DFT results

* tetragonal BaPbSe2 (P4/mmm): HSE06 hybrid DFT (remark: doubtful: it includes the strain energy of another functional's geometry) energy of mixing ΔE_mix (reference states: BaSe and PbSe, both in space group Fm-3m) 47.86 meV per atom